Simulation summary

compound, space group, system, method, result
ScTiNi2, "P4/mmm, #123", -, r2SCAN meta-GGA, formation energy -0.42 eV/atom
ReGaSi, P4/nmm, -, r2SCAN meta-GGA, calculated band gap 0.33 eV
Hf2BiS (10-11) surface, "P63/mmc, #194", -, r2SCAN meta-GGA, surface energy 0.91 J/m2
Mg2Si5N8, Cc, (310) surface, r2SCAN meta-GGA, surface energy 2.31 J/m2
AgMg2GaS4, I-42m, -, HSE06 hybrid DFT, calculated band gap 3.27 eV
LiSc3C (100) surface, "Pm-3m, #221", -, r2SCAN meta-GGA, surface energy 1.01 J/m2
Sn5SiO3, "P21, #4", -, DFT (PBEsol), volume 24.8 Å³/atom
zinc-blende GaSb, F-43m, "wavelength: 670, thickness: 2000, diameter: 20, bias: 3, gap: HSE06, bands: semilocal", "HSE06, with r2SCAN's spin-orbit correction", calculated band gap in the photodiode 0.66 eV